Simulation summary

With GGA-PBEsol, we obtain for Ge1 Hf1 N2 O1 (Cm, No. 8) a unit-cell edge length a of 11.38 Å, a lattice parameter b of 3.215 Å and a unit-cell edge length c of 5.395 Å.
Calculations on the neutral point defect Au_{Ca} (next to 4 Au, 8 Ca and 1 Sr) in Au1 Ca2 Sr1 (P4mm, No. 99) (32-atom simulation cell) with GGA-PBEsol yield a density of states within about 0.4 eV of the Fermi energy of 0.873 states/eV per atom.
With GGA-PBEsol, we obtain for W substituting for Ta in Cr2Ta2C3 (P-1) (1 in 10) a density of states within about 0.4 eV of the Fermi energy of 0.510 states/eV per atom.
With r2SCAN+rVV10, we obtain for a (11-20)-oriented Al4 Co1 Ir1 Rh2 surface (R-3m, No. 166) (8.3 Å thick film) a density of states within about 0.2 eV of the Fermi energy of 0.523 states/eV per atom.